## YPa2C3 (I4/mmm)
r2SCAN results
strain at the best match to diamond(001) that keeps its symmetry: 1.7 %
smallest cell that fits diamond(001) within 2%: 13 Å²
strain at the best simple match to diamond(001) that keeps its symmetry: 1.7 %
strain at the best simple match to diamond(001): 1.7 %

## ZrOsB (I41md)
r2SCAN results
strain at the best match to diamond(001) that keeps its symmetry: 8.2 %
smallest cell that fits diamond(001) within 2%: 127 Å²
strain at the best simple match to diamond(001) that keeps its symmetry: 8.2 %
strain at the best simple match to diamond(001): 8.2 %